LC-ωPBE-D3(BJ)/SMD//B3LYP-D4 run on H₂PO₄⁻-mediated hydrolysis of the Si–O linkage in the SiO₂ model compound SiF₃-OSiH₃ under aqueous conditions, 3 extra explicit H2O, [etchant] = 1 M, associative pathway (remark: this method missed its lab check; the change with temperature is unreliable; another of the molecules may react from a side branch more easily) finished: log₁₀(k_TST/s⁻¹) per bond (80 °C, [etchant] = 1 M) = 5.3
LDA run on polar orthorhombic (Pca21) ZrO2 with Nd on 6.25% of the cation sites and compensating vacancies on 1.56% of the O sites, (001) film at 0% biaxial strain, one quasi-random Zr30Nd2O63 cell, single domain, axis 1 the long one and 3 along the polarization as counted from fluorite (remark: not checked against measurements) finished: C44 = 81 GPa, C55 = 80 GPa, C66 = 112 GPa